Computed values

orthorhombic rhodium germanide
functional: HSE
calculated energy band gap: 0.0 eV
experiment: band gap = 0 eV (B31 (MnP type), a metal, no gap)

Na2Ge2O5 [Ima2]
functional: HSE
calculated energy band gap: 2.2 eV